DFT results

We ran PBEsol on Hf$_{0.5}$Zr$_{0.5}$O$_{2}$ doped with 6.25% W (cation-site basis) in the polar orthorhombic Pca2_1 phase, with 3.12% cation vacancies (cation-site basis) as charge compensation (stress-free, one quasi-random Zr15Hf14W2O64 cell, single domain, axis 1 the long one and 3 along the polarization as counted from fluorite) (remark: not checked against measurements) and found that its elastic constant C$_{11}$ is 323 GPa, its elastic constant C$_{22}$ is 345 GPa, its elastic constant C$_{33}$ is 332 GPa, its elastic constant C$_{23}$ is 114 GPa, its elastic constant C$_{13}$ is 94 GPa and its elastic constant C$_{12}$ is 128 GPa.
When polar orthorhombic (Pca21) Hf0.5Zr0.5O2 with La on 12.5% of the cation sites and compensating vacancies on 3.12% of the O sites (stress-free, one quasi-random Hf14Zr14La4O62 cell, single domain, axis 1 the long one and 3 along the polarization as counted from fluorite) is calculated with PBEsol (remark: not checked against measurements), the elastic constant C$_{11}$ is 301 GPa, the elastic constant C$_{22}$ is 337 GPa, the elastic constant C$_{33}$ is 356 GPa, the elastic constant C$_{23}$ is 129 GPa, the elastic constant C$_{13}$ is 115 GPa and the elastic constant C$_{12}$ is 121 GPa.
When w-AlN:In with In at 25% of cation sites (stress-free, one quasi-random Al36In12N48 cell, single domain) is calculated with r²SCAN+rVV10 (remark: not checked against measurements), the elastic constant C$_{11}$ is 346 GPa, the elastic constant C$_{12}$ is 133 GPa, the elastic constant C$_{13}$ is 106 GPa, the elastic constant C$_{33}$ is 346 GPa and the elastic constant C$_{44}$ is 97 GPa.
We ran LDA on wurtzite GaN with Lu on 33.3% of the cation sites ((0001) film at +1% biaxial strain, one quasi-random Ga32Lu16N48 cell, single domain) (remark: not checked against measurements) and found that its elastic constant C$_{11}$ is 257 GPa, its elastic constant C$_{12}$ is 132 GPa, its elastic constant C$_{13}$ is 122 GPa, its elastic constant C$_{33}$ is 209 GPa and its elastic constant C$_{44}$ is 75 GPa.
We ran PBEsol on w-GaN:Gd with Gd at 33.3% of cation sites ((0001) film at +3% biaxial strain, one quasi-random Ga32Gd16N48 cell, single domain) (remark: not checked against measurements) and found that its elastic constant C$_{11}$ is 197 GPa, its elastic constant C$_{12}$ is 99 GPa, its elastic constant C$_{13}$ is 98 GPa, its elastic constant C$_{33}$ is 192 GPa and its elastic constant C$_{44}$ is 67 GPa.
When polar orthorhombic (Pca21) HfO$_{2}$ with La on 6.25% of the cation sites and Mo on 3.12% of the cation sites (stress-free, one quasi-random Hf29La2MoO64 cell, single domain, axis 1 the long one and 3 along the polarization as counted from fluorite) is calculated with PBEsol (remark: not checked against measurements), the elastic constant C$_{11}$ is 329 GPa, the elastic constant C$_{22}$ is 370 GPa, the elastic constant C$_{33}$ is 361 GPa, the elastic constant C$_{23}$ is 126 GPa, the elastic constant C$_{13}$ is 104 GPa and the elastic constant C$_{12}$ is 133 GPa.
We ran r²SCAN on w-AlN:In with In at 8.33% of cation sites ((0001) film at +1% biaxial strain, one quasi-random Al44In4N48 cell, single domain) (remark: not checked against measurements) and found that its elastic constant C$_{11}$ is 367 GPa, its elastic constant C$_{12}$ is 121 GPa, its elastic constant C$_{13}$ is 103 GPa, its elastic constant C$_{33}$ is 344 GPa and its elastic constant C$_{44}$ is 117 GPa.
We ran r²SCAN on carbon-doped ZrO$_{2}$ in the polar Pca2_1 phase, C on 6.25% of cation sites (stress-free, one quasi-random Zr30C2O64 cell, single domain, axis 1 the long one and 3 along the polarization as counted from fluorite) (remark: not checked against measurements) and found that its elastic constant C$_{11}$ is 316 GPa, its elastic constant C$_{22}$ is 349 GPa, its elastic constant C$_{33}$ is 362 GPa, its elastic constant C$_{23}$ is 120 GPa, its elastic constant C$_{13}$ is 102 GPa and its elastic constant C$_{12}$ is 117 GPa.
When barium-doped ZrO$_{2}$ in the polar Pca2_1 phase, Ba on 3.12% of cation sites with compensating V_O on 1.56% of O sites ((001) film at +3% biaxial strain, one quasi-random Zr31BaO63 cell, single domain, axis 1 the long one and 3 along the polarization as counted from fluorite) is calculated with PBEsol (remark: not checked against measurements), the elastic constant C$_{11}$ is 126 GPa, the elastic constant C$_{22}$ is 288 GPa, the elastic constant C$_{33}$ is 294 GPa, the elastic constant C$_{23}$ is 86 GPa, the elastic constant C$_{13}$ is 36 GPa and the elastic constant C$_{12}$ is 12 GPa.
When polar orthorhombic (Pca21) ZrO2 with Si on 3.12% of the cation sites (stress-free, one quasi-random Zr31SiO64 cell, single domain, axis 1 the long one and 3 along the polarization as counted from fluorite) is calculated with r²SCAN+rVV10 (remark: not checked against measurements), the elastic constant C$_{11}$ is 332 GPa, the elastic constant C$_{22}$ is 365 GPa, the elastic constant C$_{33}$ is 372 GPa, the elastic constant C$_{23}$ is 122 GPa, the elastic constant C$_{13}$ is 100 GPa and the elastic constant C$_{12}$ is 123 GPa.
When wurtzite Al0.67Sc0.33N with Lu on 16.7% of the cation sites (stress-free, one quasi-random Al24Sc16Lu8N48 cell, single domain) is calculated with HSE06 (remark: not checked against measurements), the elastic constant C$_{11}$ is 270 GPa, the elastic constant C$_{12}$ is 150 GPa, the elastic constant C$_{13}$ is 134 GPa, the elastic constant C$_{33}$ is 156 GPa and the elastic constant C$_{44}$ is 104 GPa.
When wurtzite Al$_{0.67}$Sc$_{0.33}$N alloyed with Mg and Ti at 2.08% and 2.08% of the cation sites, respectively (stress-free, one quasi-random Al30Sc16TiMgN48 cell, single domain) is calculated with r²SCAN (remark: not checked against measurements), the elastic constant C$_{11}$ is 306 GPa, the elastic constant C$_{12}$ is 147 GPa, the elastic constant C$_{13}$ is 131 GPa, the elastic constant C$_{33}$ is 202 GPa and the elastic constant C$_{44}$ is 102 GPa.
We ran r²SCAN+rVV10 on polar orthorhombic (Pca21) Hf0.5Zr0.5O2 with Sn on 18.8% of the cation sites (stress-free, one quasi-random Hf13Zr13Sn6O64 cell, single domain, axis 1 the long one and 3 along the polarization as counted from fluorite) (remark: not checked against measurements) and found that its elastic constant C$_{11}$ is 233 GPa, its elastic constant C$_{22}$ is 373 GPa, its elastic constant C$_{33}$ is 351 GPa, its elastic constant C$_{23}$ is 105 GPa, its elastic constant C$_{13}$ is 33 GPa and its elastic constant C$_{12}$ is 89 GPa.
We ran HSE06 on polar orthorhombic (Pca21) HfO$_{2}$ with Lu on 3.12% of the cation sites and Ta on 3.12% of the cation sites (stress-free, one quasi-random Hf30LuTaO64 cell, single domain, axis 1 the long one and 3 along the polarization as counted from fluorite) (remark: not checked against measurements) and found that its elastic constant C$_{11}$ is 372 GPa, its elastic constant C$_{22}$ is 419 GPa, its elastic constant C$_{33}$ is 410 GPa, its elastic constant C$_{23}$ is 132 GPa, its elastic constant C$_{13}$ is 104 GPa and its elastic constant C$_{12}$ is 141 GPa.
When wurtzite GaN ((0001) film at +2% biaxial strain, single domain) is calculated with r²SCAN+rVV10 (remark: not checked against measurements), the elastic constant C$_{11}$ is 329 GPa, the elastic constant C$_{12}$ is 106 GPa, the elastic constant C$_{13}$ is 90 GPa, the elastic constant C$_{33}$ is 362 GPa and the elastic constant C$_{44}$ is 100 GPa.
We ran HSE06 on w-AlN:Lu with Lu at 4.17% of cation sites (stress-free, one quasi-random Al46Lu2N48 cell, single domain) (remark: not checked against measurements) and found that its elastic constant C$_{11}$ is 385 GPa, its elastic constant C$_{12}$ is 140 GPa, its elastic constant C$_{13}$ is 114 GPa, its elastic constant C$_{33}$ is 353 GPa and its elastic constant C$_{44}$ is 116 GPa.